Computed values

When a C atom (bonded to 3 H and N; one of 8 alike) of intact adsorbed Zr(NMe2)4 on pristine Ru(0001) (adsorbed at an areal density of 0.99/nm²) is calculated with r²SCAN ΔSCF on r²SCAN+rVV10 geometries (remark: its lab check passed, but had no case like this), the binding energy of the C 1s photoemission line (zero at the Fermi level, calibrated using one measured line) is 285.48 eV.
When a C atom (in C4F4; bonded to C and F, and to 3 Mo of the surface) of reacted hexafluorobutadiene (split into C4F4 (on Mo) and 2 × F (on Mo)) on pristine Mo(110) (adsorbed at an areal density of 0.89/nm²) is calculated with RPBE ΔSCF on r²SCAN+rVV10 geometries (remark: its lab check passed, but had no case like this; other products may be lower), the binding energy of the C 1s photoemission line (zero at the Fermi level, calibrated using one measured line) is 285.28 eV.
When a C atom (in C6H16HfN2; bonded to 3 H and C; one of 2 alike) of the adsorbed product of the step O-Hf(NEtMe)3* + H → O-Hf(NEtMe)2* + HNEtMe (earlier: Hf(NEtMe)4 binds at O-H and loses NEtMe as HNEtMe) on OH-terminated α-cristobalite SiO2(101) bearing 4.9 single Si–OH groups per square nanometer (adsorbed at an areal density of 0.61/nm²) is calculated with PBEsol ΔSCF on r²SCAN+rVV10 geometries (remark: its lab check passed, but had no case like this; the product may have lower forms), the carbon 1s ionisation energy referred to the adsorbate-free surface's vacuum level after calibration against a single measured line is 290.12 eV.
We ran PBEsol ΔSCF on r²SCAN+rVV10 geometries on a C atom (bonded to 3 H and O) of intact adsorbed MeOH on pristine (001) facet of m-HfO2 (adsorbed at an areal density of 0.95/nm²) (remark: its lab check passed, but had no case like this; the surface is metastable, as it has a lower form; at best metastable, as a reacted form is lower) and found that its carbon 1s ionisation energy referred to the adsorbate-free surface's vacuum level after calibration against a single measured line is 292.40 eV.